Calculations on the (10-10) surface of MnAl5 (P-62m) (4.0 Å film) with r2SCAN+SOC yield a net magnetization of 0.57 Bohr magnetons per atom. Calculations on CsRbMn2Br6 (P-6m2) with r2SCAN+rVV10 (remark: not the ground state) yield a net magnetization of 1.00 Bohr magnetons per atom. With DFT-PBEsol, we obtain for a film, in (111) orientation, of Ir3Rh (about 9 Å thick, with cobalt in place of the outermost rhodium) (remark: doubtful) a net magnetization of 0.18 Bohr magnetons per atom. With optB86b-vdW, we obtain for tetragonal WFe2Al(110) (P4/mmm, #123) (t_film = 4.0 Å) a net magnetization of 0.37 Bohr magnetons per atom.